{"compound": "Co_i in a-SiCN:H ([H] = 21 at.%)", "system": "charge q = +1, average of all cells", "method": "DFT (r2SCAN)", "remark": "the glass is a bond-switching model", "QTAIM charge of Co at the transition state of migration [e]": 0.54, "net spin moment at the migration saddle point [μB]": 1, "closest-atom distance from Co in the transition-state configuration for migration [Å]": 1.70, "glass strain energy at the top of the migration barrier [eV]": 1.33}
{"compound": "IrSi", "space_group": "Pnma, #62", "system": "Co diffusion by exchange with a vacancy, Ir-substitutional, in a pair with V_Ir, axes chosen so that c > a > b", "method": "DFT (r2SCAN)", "net Bader charge of the Co atom in the transition state [e]": -0.21, "magnetic moment of Co at the transition state [μB]": 0.66, "V_rel (saddle point) [Å3]": -2.9, "nearest cobalt-silicon distance at the transition state [Å]": 2.24, "nearest cobalt-iridium distance at the transition state [Å]": 2.67}
{"compound": "Pt", "space_group": "Fm-3m, #225", "system": "Co replacing Pt at the coherent twin interface with (111) twin plane", "method": "DFT (r2SCAN)", "remark": "an electronic state is unsure", "Q_Bader(Co), site nearest the fault plane [e]": 0.80, "d_min(Co–X) at the site nearest the fault plane, X = any neighboring atom [Å]": 2.735, "net atomic charge of Co from Bader analysis, far from the fault [e]": 0.80, "shortest interatomic distance to Co at a site far from the fault [Å]": 2.734, "ΔV_rel at a site remote from the fault plane [Å3]": -2.8}
{"compound": "Ru", "space_group": "P63/mmc, #194", "system": "cleavage along a (0001) plane doped with Co at Ru sites, Co at the cleaved surface after relaxation, Co areal density 3.95 nm⁻², i.e. 1 per 4 in-plane primitive cells, uncharged cell, interlayer spacing 2.13 Å at the cut", "method": "DFT (r2SCAN)", "Co Bader charge [e]": 0.20, "shortest Co-Ru interatomic distance [Å]": 2.544, "Co height above the topmost host atom [Å]": -0.02, "Co magnetic moment [μB]": 1.90}
{"compound": "Co atom inserted into amorphous Hf2Si2O5N2", "system": "defect charge -1, energetically preferred site of each cell, arithmetic mean over cells", "method": "DFT (r2SCAN)", "remark": "a learned potential made the glass", "net Bader charge of Co [e]": -0.06, "total magnetic moment [μB]": 1}